Simulation summary

We ran PBEsol on a neutral Ba vacancy (V_{Ba}) (site 1 of 2) in Ba6PtAu2Zn (R3) (30-atom cell) and found that its density of states within about 0.4 eV of the Fermi level is 0.767 states/eV per atom.

When a neutral V-on-Hf antisite in HfV3Ga2N2 (P3m1) (32-atom cell, from the pure elements) is calculated with LDA (remark: doubtful: it includes the strain energy of another functional's geometry), the formation energy is 0.68 eV.

When the (110) surface of CoAgCu (C2/m) (10.1 Å film) is calculated with HSEsol, the density of states within about 0.2 eV of the Fermi level is 0.239 states/eV per atom and the spin polarisation near the Fermi level is -10.05 %.

We ran HSE06 on ScCoBN (P4/nmm) and found that its density of states within about 0.4 eV of the Fermi level is 0.163 states/eV per atom.

We ran r²SCAN on the PdPtGe (100) surface (I-4m2) (7.9 Å film) and found that its density of states within about 0.2 eV of the Fermi level is 0.595 states/eV per atom.

When CsPH (P1) is calculated with r²SCAN+D4, the calculated widest gap near the Fermi level is 2.214 eV and the calculated gap between filled and empty levels is 2.214 eV.

We ran SOGGA on Pd4Zn2SnGe (P4/mmm) and found that its density of states within about 0.4 eV of the Fermi level is 0.388 states/eV per atom.

When Au incorporated on the Zn sublattice (Au_{Zn}) in Mg2IrZn2 (C2/c) (1 in 12) is calculated with PBEsol, the density of states within about 0.4 eV of the Fermi level is 0.338 states/eV per atom.